DFT results

AgGeSiP₃ [No. 8], (010)-oriented surface, 7.5 Å thick layer | r²SCAN+SOC | CBM depth below vacuum: 5.08 eV
Cu₂O [No. 63], (100)-oriented surface, 7.4 Å thick layer | PBEsol | CBM depth below vacuum: 4.38 eV [experiment: Cu2O (cuprite, Pn-3m): electron affinity = 3.3 eV (approximate)]
NaLi₂LaP₂ [No. 164], (112̄0)-oriented surface, 4.3 Å thick layer | HSE12 | CBM depth below vacuum: 2.08 eV
pyrite-type GeN₂ [No. 205], (001)-oriented surface, 11.7 Å thick layer | revTPSS | CBM depth below vacuum: 3.47 eV
Rb₂OsO₄ [No. 121], (101)-oriented surface, 10.2 Å thick layer | HSE06 | CBM depth below vacuum: 2.54 eV
ordered CdS₀.₅Te₀.₅ [No. 26], (010)-oriented surface, 22.5 Å thick layer | r²SCAN+D3(BJ) | CBM depth below vacuum: 4.38 eV
Cd3Zn2S3Te2 [I-4m2], (100) surface, 8.4 Å film | r2SCAN | CBM depth below vacuum: 3.96 eV
In₂AsBi [No. 122], (110)-oriented surface, 4.6 Å thick layer | PBEsol+D3 | CBM depth below vacuum: 3.65 eV
Pb4STe3 [C2/m], (100) surface, 21.8 Å film | rSCAN | CBM depth below vacuum: 4.27 eV
SrRuPb2O6 [P21/c], (001) surface, 4.1 Å film | vdW-DF-cx | CBM depth below vacuum: 3.94 eV
Ca₃InN₃ [No. 176], (0001)-oriented surface, 5.0 Å thick layer | rMS-RPBEl | CBM depth below vacuum: 2.48 eV
ordered Cd₀.₆Zn₀.₄S [No. 5], (100)-oriented surface, 8.9 Å thick layer | LDA | CBM depth below vacuum: 4.79 eV
InAlN2 [Pna21], (010) surface, 10.0 Å film | PBEsol | CBM depth below vacuum: 4.33 eV
CdBr2 [R-3m], sheet, 3 layers | MVS | CBM depth below vacuum: 3.58 eV
K₄ZnSb₂ [No. 166], (101̄0)-oriented surface, 5.1 Å thick layer | r²SCAN+D3(BJ) | CBM depth below vacuum: 1.31 eV
CdHg₄Se₂Te₃ [No. 119], (100)-oriented surface, 6.8 Å thick layer | HSEsol | CBM depth below vacuum: 4.38 eV